Compound & Symmetry & System & Method & Remark & ¹⁷O A_iso [MHz] & ¹⁷O dipolar hyperfine coupling T (A∥ = a_iso + 2T) [MHz] & Local spin population from Voronoi analysis [electrons] \\
\hline
beta-gallium(III) oxide & C2/m & potassium at the gallium position, charge +1, spin 3/2, on the Ga site with 4 O at a mean 1.84 Å, about C1 symmetry, nucleus: O with 2 Ga at 1.86 to 1.88 Å and 1 K at 2.31 Å, 3.84 Å from the atom with the most spin & DD-PBE0 on HSE06 geometries & a lower, rearranged state exists & -19.9 & -36.7 & 0.695 \\